First-principles data

Formula & Theory & Result \\
\hline
As$_{2}$Se$_{3}$(010) deposited on SrS(100) & r2SCAN+rVV10 & work of separation 0.352 J/m²; shortest distance across 3.01 Å; interface dipole 0.532 eV \\
Ba$_{2}$OTe(001) deposited on HoN(100), coincidence cell 2 & r2SCAN+rVV10 & work of separation 0.465 J/m²; shortest distance across 3.17 Å; interface dipole -0.245 eV \\
LiZnN(110)/trigonal SiO$_{2}$(01$\bar{1}$1) & r2SCAN+rVV10 with HSE06 band edges & valence offset (film less substrate) 4.04 eV; conduction offset (film less substrate) -1.92 eV \\
hexagonal BN(0001)/BeS(111)B & r2SCAN+rVV10 with HSE06 band edges & valence offset (film less substrate) -2.12 eV; conduction offset (film less substrate) -0.685 eV \\
Fm-3m Na2O(111) on Fm-3m MgSe(100) & r2SCAN+rVV10 with HSE06 band edges & valence offset (film less substrate) 1.40 eV; conduction offset (film less substrate) 2.45 eV \\
Fe$_{3}$Al(110) deposited on Fe(110) & r2SCAN+rVV10 & work of separation 5.41 J/m²; shortest distance across 2.41 Å; contact potential -0.167 eV \\
Si0.625Ge0.375/Si0.90625Sn0.09375 on Si0.5Ge0.5(001) & HSE06 + SOC & electron barrier from the first layer into the second -0.123 eV; hole barrier from the first layer into the second 0.0425 eV; calculated first layer's gap 0.920 eV; calculated second layer's gap 0.839 eV \\
RuO$_{2}$(110) deposited on Au(100), coincidence cell 2 & r2SCAN+rVV10 & work of separation 1.33 J/m²; shortest distance across 2.16 Å; contact potential 0.376 eV \\